* CaAgGaSb$_{2}$ [P3m1, #156], (0001) biaxial strain, ε = -1%: LDA density of states within about 0.2 eV of the Fermi level 0.292 states/eV per atom